Within r2SCAN+rVV10, SnGe2Se3 (P3m1) is found to have an avg. on-site spring constant k of Sn of 70 N/m, an avg. on-site spring constant k of Ge of 58 N/m and an avg. on-site spring constant k of Se of 71 N/m.
Ba3MgNb2O9 (P-3m1) was studied in r²SCAN, where its avg. on-site spring constant k of Ba equals 113 N/m, its avg. on-site spring constant k of Mg equals 140 N/m, its avg. on-site spring constant k of Nb equals 472 N/m and its avg. on-site spring constant k of O equals 176 N/m.
Ba2GaBiO (barium gallium bismuth oxide) (P21/m) was studied in r2SCAN+rVV10, where its avg. on-site spring constant k of Ba equals 68 N/m, its avg. on-site spring constant k of Ga equals 112 N/m, its avg. on-site spring constant k of Bi equals 68 N/m and its avg. on-site spring constant k of O equals 105 N/m.
Within r²SCAN, InBS2 (R-3m) is found to have an avg. on-site spring constant k of In of 23 N/m, an avg. on-site spring constant k of B of 244 N/m and an avg. on-site spring constant k of S of 180 N/m.
Within r2SCAN+rVV10, 2H-PbI2 (P-3m1) is found to have an avg. on-site spring constant k of Pb of 53 N/m and an avg. on-site spring constant k of I of 40 N/m.
Within r²SCAN, AgPtF6 (silver platinum fluoride) (P-1) is found to have an avg. on-site spring constant k of Ag of 158 N/m, an avg. on-site spring constant k of Pt of 842 N/m and an avg. on-site spring constant k of F of 150 N/m.
Mn2GaGe (manganese gallium germanide) (I4mm) was studied in r²SCAN, where its avg. on-site spring constant k of Mn equals 115 N/m, its avg. on-site spring constant k of Ga equals 99 N/m and its avg. on-site spring constant k of Ge equals 112 N/m.
Within r²SCAN, 6H-perovskite Ir2ZnBa3O9 is found to have an avg. on-site spring constant k of Ba of 86 N/m, an avg. on-site spring constant k of Zn of 97 N/m, an avg. on-site spring constant k of Ir of 666 N/m and an avg. on-site spring constant k of O of 158 N/m.
Within r²SCAN, Ba7AlB6O18 (R-3) is found to have an avg. on-site spring constant k of Ba of 88 N/m, an avg. on-site spring constant k of Al of 205 N/m, an avg. on-site spring constant k of B of 559 N/m and an avg. on-site spring constant k of O of 269 N/m.
Within r²SCAN, Hf3GaC2 (hafnium gallium carbide) (P63/mmc) is found to have an avg. on-site spring constant k of Hf of 273 N/m, an avg. on-site spring constant k of Ga of 80 N/m and an avg. on-site spring constant k of C of 241 N/m.
stannous sulfide (SnS) (P212121) was studied in r2SCAN+rVV10, where its avg. on-site spring constant k of Sn equals 85 N/m and its avg. on-site spring constant k of S equals 91 N/m.
Within r²SCAN, ZrOSe (P213) is found to have an avg. on-site spring constant k of Zr of 240 N/m, an avg. on-site spring constant k of O of 170 N/m and an avg. on-site spring constant k of Se of 146 N/m.
Ti5CN4 (R-3m) was studied in r²SCAN, where its avg. on-site spring constant k of Ti equals 213 N/m, its avg. on-site spring constant k of C equals 282 N/m and its avg. on-site spring constant k of N equals 231 N/m.
Within r2SCAN+rVV10, RbLi(NH2)2 (Pnma) is found to have an avg. on-site spring constant k of Rb of 41 N/m, an avg. on-site spring constant k of Li of 75 N/m, an avg. on-site spring constant k of N of 496 N/m and an avg. on-site spring constant k of H of 246 N/m.
beryllium telluride (BeTe) (R-3m) was studied in r2SCAN+rVV10, where its avg. on-site spring constant k of Be equals 90 N/m and its avg. on-site spring constant k of Te equals 126 N/m.
Within r²SCAN, SrPdVO5 (strontium palladium vanadium oxide) (P-1) is found to have an avg. on-site spring constant k of Sr of 104 N/m, an avg. on-site spring constant k of Pd of 356 N/m, an avg. on-site spring constant k of V of 768 N/m and an avg. on-site spring constant k of O of 223 N/m.
Within r²SCAN, ordered Ga0.5Al1.5O3 (R-3) is found to have an avg. on-site spring constant k of Ga of 326 N/m, an avg. on-site spring constant k of Al of 328 N/m and an avg. on-site spring constant k of O of 288 N/m.
Within r²SCAN, Rb3BiO3 (rubidium bismuth oxide) (P213) is found to have an avg. on-site spring constant k of Rb of 40 N/m, an avg. on-site spring constant k of Bi of 339 N/m and an avg. on-site spring constant k of O of 122 N/m.
Within r²SCAN, WMgSrBaO6 (F-43m) is found to have an avg. on-site spring constant k of Ba of 138 N/m, an avg. on-site spring constant k of Sr of 69 N/m, an avg. on-site spring constant k of Mg of 163 N/m, an avg. on-site spring constant k of W of 643 N/m and an avg. on-site spring constant k of O of 204 N/m.
Within r²SCAN, D0a Pt3Nb is found to have an avg. on-site spring constant k of Nb of 172 N/m and an avg. on-site spring constant k of Pt of 174 N/m.
ordered Ga0.25Al0.75Sb (P-43m) was studied in r2SCAN+rVV10, where its avg. on-site spring constant k of Ga equals 125 N/m, its avg. on-site spring constant k of Al equals 135 N/m and its avg. on-site spring constant k of Sb equals 149 N/m.
Within r²SCAN, SrScSi4N7 (P63mc) is found to have an avg. on-site spring constant k of Sr of 86 N/m, an avg. on-site spring constant k of Sc of 236 N/m, an avg. on-site spring constant k of Si of 555 N/m and an avg. on-site spring constant k of N of 371 N/m.
GaCdSbS (R3m) was studied in r2SCAN+rVV10, where its avg. on-site spring constant k of Cd equals 80 N/m, its avg. on-site spring constant k of Ga equals 153 N/m, its avg. on-site spring constant k of Sb equals 161 N/m and its avg. on-site spring constant k of S equals 118 N/m.
Within r²SCAN, Ca3Zn2P4 (calcium zinc phosphide) (C2/m) is found to have an avg. on-site spring constant k of Ca of 76 N/m, an avg. on-site spring constant k of Zn of 91 N/m and an avg. on-site spring constant k of P of 119 N/m.
Within r²SCAN, Ba2LaTaO6 (P21/c) is found to have an avg. on-site spring constant k of Ba of 88 N/m, an avg. on-site spring constant k of La of 212 N/m, an avg. on-site spring constant k of Ta of 431 N/m and an avg. on-site spring constant k of O of 149 N/m.
Within r²SCAN, Ba2Sc2B4O11 (C2/c) is found to have an avg. on-site spring constant k of Ba of 91 N/m, an avg. on-site spring constant k of Sc of 263 N/m, an avg. on-site spring constant k of B of 615 N/m and an avg. on-site spring constant k of O of 323 N/m.
LaCuO2 (lanthanum copper oxide) (P63/mmc) was studied in r²SCAN, where its avg. on-site spring constant k of La equals 176 N/m, its avg. on-site spring constant k of Cu equals 194 N/m and its avg. on-site spring constant k of O equals 170 N/m.
TlPb2Cl5 (thallium lead chloride) (P21/c) was studied in r2SCAN+rVV10, where its avg. on-site spring constant k of Tl equals 23 N/m, its avg. on-site spring constant k of Pb equals 59 N/m and its avg. on-site spring constant k of Cl equals 43 N/m.
Within r²SCAN, cubic neodymia is found to have an avg. on-site spring constant k of Nd of 223 N/m and an avg. on-site spring constant k of O of 141 N/m.
Within r2SCAN+U, K2Mn3V2O11C (P63/m) is found to have an avg. on-site spring constant k of K of 43 N/m, an avg. on-site spring constant k of Mn of 140 N/m, an avg. on-site spring constant k of V of 768 N/m, an avg. on-site spring constant k of C of 888 N/m and an avg. on-site spring constant k of O of 264 N/m.
CaMnSnO4 (calcium manganese tin oxide) (Imma) was studied in r2SCAN+U, where its avg. on-site spring constant k of Ca equals 162 N/m, its avg. on-site spring constant k of Mn equals 130 N/m, its avg. on-site spring constant k of Sn equals 406 N/m and its avg. on-site spring constant k of O equals 176 N/m.
Within r²SCAN, La4Al2O9 (lanthanum aluminum oxide) (P21/c) is found to have an avg. on-site spring constant k of La of 194 N/m, an avg. on-site spring constant k of Al of 460 N/m and an avg. on-site spring constant k of O of 187 N/m.